Computed values

chalcopyrite copper aluminum ditelluride by HSE06 -> calculated E_gap 2.23 eV; vs experiment: band gap 2.06 eV (chalcopyrite, 300 K)
Cu2Pt3Co in Pmm2, (110) surface plane, 4.3 Å thick film by HSE06 -> calculated E_gap 0.00 eV
MnCoCaGe2 in I-4m2, (100) surface plane, 7.9 Å thick film by HSE06 -> calculated E_gap 0.00 eV
diphosphorus trisulfide in Pmn2_1 by r²SCAN -> calculated E_gap 2.62 eV